Compound & Space group & System & Theory & E_vac − E_F [eV] \\
\hline
Ta4Ru(110) surface & I4/m, tetragonal & 15.3 Å thick & r2SCAN+D3(BJ)-ATM & 4.0 \\